DFT results

formula	symmetry	system	functional	remark	result
gamma-Sr2GeSe4	-	(001) in-plane biaxial strain of -2.25%, no out-of-plane cell relaxation	PET-OMAD-S (machine-learned potential)	-	elastic strain energy 5.787 meV/atom; direction-averaged in-plane stress σ_ip (positive for tension) -1.545 GPa
SrZnO2	R-3m	+2.4% biaxial strain in the (0001) plane, other dimensions held	PBEsol+D3(BJ)	-	elastic strain energy 7.268 meV/atom; direction-averaged in-plane stress σ_ip (positive for tension) 2.731 GPa
MgCN2	R-3m, No. 166	[0001] axis strained uniaxially by +3%	PET-MAD-S 1.6 (machine-learned potential)	-	elastic strain energy 9.922 meV/atom; longitudinal stress in uniaxial tension (+) or compression (−) 9.968 GPa
Si5CGe4	I-4m2, No. 119	shear strain of +3.6% between the [110] and [001] directions	PET-OMAD-S (machine-learned potential)	-	elastic strain energy 4.654 meV/atom; τ 2.259 GPa
monoclinic Ag2CO3	-	shear strain of +2.25% between the [001] and [010] directions	PBEsol	-	elastic strain energy 0.473 meV/atom; τ 0.542 GPa
AlNaRbCsH6	F-43m, No. 216	+1% isotropic strain within the (001) plane	PBEsol	-	elastic strain energy 0.441 meV/atom; direction-averaged in-plane stress σ_ip (positive for tension) 0.479 GPa
wurtzite ZnO	P63mc	+5.4% shear strain between [1-100] and [11-20]	r²SCAN	-	elastic strain energy 4.515 meV/atom; τ 2.297 GPa
HgP2	Pna21, No. 33	uniaxial [001] strain of +1.5%, laterally clamped	r²SCAN	-	elastic strain energy 1.482 meV/atom; longitudinal stress in uniaxial tension (+) or compression (−) 1.368 GPa
Ru3TaGe2	P4/mmm, No. 123	[001] axis strained uniaxially by +1.6%	HSE06	doubtful	elastic strain energy 2.730 meV/atom
ZrHfS4	P2/m, No. 10	[010] axis strained uniaxially by -2%	SevenNet-0+D3(BJ) (machine-learned potential)	-	elastic strain energy 3.031 meV/atom; longitudinal stress in uniaxial tension (+) or compression (−) -2.251 GPa
In3Al2AsSb4	R3m	-1.5% biaxial strain in the (0001) plane	r²SCAN	-	elastic strain energy 4.899 meV/atom; direction-averaged in-plane stress σ_ip (positive for tension) -1.701 GPa
HfSe3	P21/m, No. 11	shear strain of +1.5% between the [100] and [010] directions	r²SCAN+D3(BJ)	-	elastic strain energy 0.510 meV/atom; τ 0.464 GPa